First-principles data

With HSE06 on r2SCAN geometries, we obtain for an O atom (bonded to 3 In and 1 Zn at 1.99 to 2.25 Å) in amorphous InGaZnO4 (cooled at 3 K/ps) (defect-free, quenched sample 4) (remark: such values missed their lab check; a learned potential made the glass; the sign means little, as η is near 1) a ¹⁷O quadrupolar coupling constant C_Q of -2.41 MHz.